With r2SCAN molecular dynamics, we obtain for one impact of a neutral 15 eV Ar atom on p(2×2)-reconstructed Si(100) (initially bare, buckled dimers) after an uptake of 13.5 F atoms nm⁻² (incident along the normal, on a line that passes 0.72 Å from F 1.0 Å above the top and 1.81 Å from Si 0.2 Å below the top, slab at 0 K, depths below the host's highest atom, negative above it) (remark: one trajectory, not a mean) a substrate kinetic energy E_k at 1.3 fs of 0.00 eV, a substrate kinetic energy E_k at 8.9 fs of 0.00 eV, a substrate kinetic energy E_k at 16.7 fs of 0.06 eV, a substrate kinetic energy E_k at 25.5 fs of 2.24 eV, a substrate kinetic energy E_k at 39.7 fs of 7.57 eV and a substrate kinetic energy E_k at 55.8 fs of 5.93 eV.
Calculations on one impact of a neutral 75 eV Ar atom on fluorinated m-HfO₂(1̄11) (18.3 F/nm²) (incident along the normal, aimed at a point 0.1 Å from the highest Hf atom, on a line that passes 0.54 Å from F 1.8 Å above the top and 0.10 Å from Hf at the top, slab at 0 K, depths below the host's highest atom, negative above it) with r2SCAN molecular dynamics (remark: one trajectory, not a mean) yield a substrate kinetic energy E_k at 20.7 fs of 37.59 eV, a substrate kinetic energy E_k at 27.9 fs of 31.91 eV, a substrate kinetic energy E_k at 50.5 fs of 35.90 eV, a substrate kinetic energy E_k at 70.8 fs of 32.47 eV, a substrate kinetic energy E_k at 92.3 fs of 18.82 eV and a substrate kinetic energy E_k at 113.7 fs of 14.28 eV.